{"compound": "Ba6Rh2AsBr3", "space_group": "C2/m", "method": "r²SCAN+rVV10 shifted to the HSE06 gap", "refractive index at long wavelengths": 2.89, "electronic permittivity": 8.37, "refractive index at 589 nm": 3.31, "birefringence at long wavelengths": 0.168, "birefringence at 589 nm": 0.206, "onset of direct absorption at 1 per μm [eV]": 1.49}
{"compound": "Ca6IrAu2", "space_group": "P2_1/c", "method": "DFT-r2SCAN", "mean Bader basin volume (Ca) [Å³]": 19.8, "mean Bader basin volume (Ir) [Å³]": 45.2, "mean Bader basin volume (Au) [Å³]": 53.8}
{"compound": "SrCaCu3", "space_group": "Cmcm", "method": "DFT-r2SCAN", "width of hyperbolic range [eV]": 0.00, "mean interband ε2 from 800 to 2500 nm": 27}
{"compound": "BiCuO3", "space_group": "P2_1/c", "method": "DFT-r2SCAN", "bulk modulus [GPa]": 47}
{"compound": "SrMg2Al", "space_group": "Cmcm", "method": "DFT-r2SCAN", "mean Bader basin volume (Sr) [Å³]": 22.7, "mean Bader basin volume (Mg) [Å³]": 17.2, "mean Bader basin volume (Al) [Å³]": 53.0}
{"compound": "C6H8NO3P", "space_group": "P2_1", "method": "r²SCAN+SOC", "valence spin splitting [meV]": 0.00, "conduction spin splitting [meV]": 0.00}
{"compound": "Na3InCr2Se6", "space_group": "C2/m", "method": "DFT-r2SCAN", "site moments (In) [μB]": 0.03, "site moments (Cr) [μB]": 2.98}
{"compound": "Bi9Si6O26", "space_group": "P1", "method": "DFT-r2SCAN", "effective density of valence states at 300 K [per cm³]": 3.5e+20, "distance to the next valence band of its spin [eV]": 0.03, "distance to the valence top of the other spin [eV]": 0.01}
{"compound": "SrRh2(SeO3)4", "space_group": "P2/m", "method": "DFT-r2SCAN", "mean Bader charge (Sr) [e]": 1.71, "mean Bader charge (Rh) [e]": 1.45, "mean Bader charge (Se) [e]": 2.06, "mean Bader charge (O) [e]": -1.07}
{"compound": "YNb4N6", "space_group": "Cmcm", "method": "DFT-r2SCAN", "resistivity times mean free path along worst axis [×10⁻¹⁶ Ω m²]": 135}
{"compound": "C11H10Cl2N2O9", "space_group": "P2_12_12", "method": "r²SCAN+rVV10", "energy above hull [meV/atom]": 678, "cohesive energy [eV/atom]": 4.45, "density [g/cm³]": 1.87}
{"compound": "CsScBr4", "space_group": "C2/c", "method": "r²SCAN+rVV10", "computed least direct gap [eV]": 3.38}